Simulation summary

| crystal | space group | case | functional | result |
|---|---|---|---|---|
| tetragonal Ti$_{2}$NbSi$_{2}$ | P4/mbm | - | PBEsol | density 5.41 g/cm³; energy above competing phases 15 meV/atom; states at Fermi level 0.44 per eV per atom |
| rhombohedral ordered PbSe$_{0.5}$S$_{0.5}$ | R$\bar{3}$m | (11$\bar{2}$6) face | r2SCAN+rVV10 | surface energy 0.47 J/m2 |
| SbO(PO4) | C2/c | - | HSE06 | calculated band gap 4.90 eV |
| rhombohedral Sn$_{15}$ReTe$_{16}$ | R3m | - | r2SCAN+rVV10 | shear modulus 17 GPa; Young's modulus 44 GPa |